According to r2SCAN ΔSCF on r2SCAN+rVV10 geometries, an F atom (bonded to Mo, and to 2 La of the surface) of intact adsorbed MoF6 on hydroxylated (0001) surface of hexagonal La₂O₃ with 10.0 OH groups per nm² (0.83 nm⁻² coverage) (remark: not checked against measurements; one of several forms of this termination; the surface is metastable, as it has a lower form; a bond of the surface opens) has a ΔBE_initial(F 1s) vs. F bonded to Mo in MoF₆(g) of -3.77 eV. According to r2SCAN ΔSCF on r2SCAN+rVV10 geometries, an F atom (in F5W; bonded to W; F-W 1.87 Å) of the adsorbed product of the step WF6 → WF5* + F* on bare GaAs(110) surface (0.74 nm⁻² coverage) (remark: not checked against measurements; the product may have lower forms) has a ΔBE_initial(F 1s) vs. F bonded to W in WF₆(g) of -1.23 eV.